Relaxed structures from a DFT study of Ca on Ga's site next to interstitial Ga in Ga2O3 (C2/m)

They can include metastable forms and reference structures, such as a clean host or a free molecule. Learned potentials proposed many of the starting structures, and made any amorphous part.

A periodic cell (CaGa68O102), relaxed in r2SCAN:
171
Lattice="-3.3555 -4.5596 -11.2827 -1.3864 -12.1589 5.6413 -10.8701 6.0794 -5.6413" pbc="T T T"
Ga -13.539 1.415 -15.304
O -13.021 1.177 -13.615
O -13.07 -4.587 -13.483
O -13.065 -1.614 -13.472
Ga -10.195 -3.027 -12.942
Ga -10.199 -0.014 -12.933
O -9.158 -4.523 -12.677
O -9.182 -1.527 -12.661
Ga -13.444 -6.084 -12.327
Ga -13.424 -3.084 -12.313
Ga -13.441 -0.079 -12.313
O -11.455 -5.971 -11.735
O -5.394 -4.573 -11.671
O -11.51 -3.056 -11.621
O -11.501 -0.036 -11.619
O -13.848 -7.595 -10.97
O -7.414 -6.07 -10.996
O -13.574 -4.594 -10.913
O -7.47 -3.044 -10.943
O -13.588 -1.564 -10.921
Ga -10.983 -7.59 -10.765
Ga -5.554 -6.129 -10.288
Ga -11.654 -4.508 -10.204
Ga -5.641 -3.095 -10.248
Ga -11.678 -1.486 -10.237
Ga -11.7 1.531 -10.202
Ga -11.702 -10.639 -10.146
O -3.681 -6.162 -9.984
O -9.766 -10.591 -9.85
O -9.729 -4.581 -9.865
O -9.764 -1.512 -9.899
O -9.399 -7.586 -9.838
O -9.776 1.527 -9.844
Ga -8.591 -9.188 -9.556
Ga -8.571 -5.99 -9.551
Ga -8.782 -3.022 -9.605
Ga -8.792 0.011 -9.602
Ga -12.691 -7.525 -9.296
O -11.98 -12.2 -9.072
O -5.962 -7.637 -9.1
O -6.029 -4.643 -9.128
O -12.007 -2.975 -9.076
O -5.917 -1.514 -9.132
O -12.016 0.007 -9.05
O -12.102 3.056 -9.037
O -12.293 -9.386 -8.752
O -12.177 -5.707 -8.812
O -8.284 -12.174 -7.853
O -8.257 -9.138 -7.778
O -8.246 -6.041 -7.769
O -8.264 -3.009 -7.842
O -8.296 0.01 -7.837
Ga -5.518 -4.608 -7.359
Ga -5.481 -10.648 -7.313
Ga -5.47 -7.633 -7.325
Ga -11.573 -3.004 -7.304
Ga -5.531 -1.522 -7.342
Ga -11.538 0.015 -7.294
Ga -11.556 3.053 -7.296
Ga -11.463 -5.975 -7.155
O -4.481 -12.159 -7.053
Ga -11.455 -9.169 -7.127
O -10.54 -7.568 -7.067
O -4.645 -3.06 -7.102
O -10.515 -10.707 -6.963
O -4.475 -9.146 -7.015
O -4.502 -6.111 -7.037
O -10.558 -1.504 -6.999
O -10.562 1.54 -6.999
O -10.556 4.57 -7.017
O -10.502 -4.458 -6.933
Ca -2.487 -3.07 -6.861
Ga -8.667 -13.692 -6.705
Ga -8.643 -10.665 -6.671
Ga -8.645 -7.59 -6.656
Ga -8.671 -1.499 -6.675
Ga -8.658 1.534 -6.681
Ga -8.628 -4.511 -6.645
O -6.776 -13.699 -6.003
O -6.804 -10.63 -5.992
O -6.777 -7.609 -5.981
O -12.881 -6.057 -5.975
O -6.78 -4.565 -5.981
O -6.799 -1.481 -5.999
O -6.765 1.519 -6.002
O -12.735 -9.104 -5.825
O -8.856 -12.171 -5.285
O -8.856 -9.103 -5.268
O -8.84 -6.079 -5.264
O -8.811 -3.012 -5.262
O -2.671 -1.364 -5.297
O -8.841 0.021 -5.279
O -8.826 3.044 -5.264
O -2.68 -4.715 -5.233
Ga -7.04 -12.116 -4.599
Ga -6.962 -9.108 -4.575
Ga -13.07 -7.596 -4.567
Ga -6.942 -6.091 -4.611
Ga -6.905 -3.03 -4.641
Ga -6.939 0.024 -4.622
Ga -6.931 3.03 -4.595
O -5.167 -12.039 -4.322
O -5.051 -9.112 -4.262
O -5.052 -6.086 -4.257
O -5.006 -3.032 -4.285
O -11.16 -1.534 -4.254
O -5.033 0.016 -4.289
O -11.167 1.497 -4.265
O -5.136 -15.32 -4.208
Ga -4.44 -13.662 -4.16
O -11.149 -7.575 -4.228
O -11.153 -4.554 -4.235
Ga -4.044 -10.621 -3.968
Ga -4.052 -7.598 -3.978
Ga -4.03 -4.574 -4.009
Ga -10.149 -3.041 -3.961
Ga -4.014 -1.497 -4.04
Ga -10.169 -0.014 -3.974
Ga -10.159 3.005 -3.956
Ga -10.172 -9.107 -3.948
Ga -10.151 -6.07 -3.944
O -7.29 -4.549 -3.484
O -7.28 -1.514 -3.494
O -7.369 -10.611 -3.419
O -7.317 -7.588 -3.424
O -7.297 1.513 -3.434
O -3.424 -13.444 -2.578
O -3.651 -10.589 -2.191
O -9.685 -9.104 -2.182
O -3.558 -7.601 -2.212
O -9.685 -6.067 -2.181
O -3.649 -4.554 -2.214
O -9.676 -3.042 -2.177
O -3.639 -1.543 -2.241
O -3.545 1.519 -2.223
Ga -6.783 -4.643 -1.763
Ga -6.774 -1.45 -1.775
Ga -6.813 -10.658 -1.671
Ga -6.855 -7.621 -1.65
O -5.825 -12.201 -1.441
O -5.853 -9.125 -1.368
O -5.815 -6.129 -1.374
O -11.977 -4.557 -1.374
O -5.952 -3.047 -1.272
Ga -3.909 -12.103 -1.051
Ga -3.904 -6.093 -1.063
Ga -3.944 -3.048 -1.062
Ga -3.903 -0.006 -1.094
Ga -3.943 -9.092 -1.031
Ga -10.033 -7.593 -1.032
Ga -10.072 -4.559 -1.034
O -2.032 -9.113 -0.361
O -2.013 -6.098 -0.367
O -8.104 -4.658 -0.427
O -2.046 -3.065 -0.385
O -8.163 -7.598 -0.329
O -4.047 -4.61 0.316
O -4.086 -10.61 0.353
O -4.1 -7.595 0.358
O -10.208 -6.052 0.359
Ga -2.2 -7.607 1.041
Ga -2.177 -4.582 1.016
Ga -2.199 -10.638 1.055
O -6.409 -9.121 1.371
Ga -5.416 -10.635 1.653
Ga -5.442 -7.595 1.666
O -2.553 -12.147 2.217
O -2.567 -9.121 2.188
O -2.589 -6.084 2.191
Ga -2.076 -12.159 3.974
Ga -2.113 -9.125 3.955
